Computed values

GaBP2 (P-4m2) by GGA-PBE -> E_form -0.2 eV per atom
Bi2O2Te (I4/mmm, No. 139) by GGA-PBEsol -> density of electronic states g(E) within roughly 0.2 eV on either side of the Fermi level 0.054 states/eV per atom
Na2Li2OSe (R-3m, No. 166) by MACE-MPA-0 (machine-learned potential) -> elastic stiffness c11 22.75 GPa, elastic stiffness c12 44.16 GPa, elastic stiffness c13 23.30 GPa, elastic stiffness c33 66.56 GPa, elastic stiffness c44 22.69 GPa
Ba4Y2ScAlSe10 (Cm, No. 8) by optB88-vdW -> m_e* 0.49 m_e